Within r²SCAN+rVV10 in VASP, a 4-atom Sn cluster on monolayer MoS2 (lowest form found, unreacted with the surface) (remark: this method missed its lab check) is found to have a binding energy per atom relative to free atoms (positive = bound) of 2.49 eV.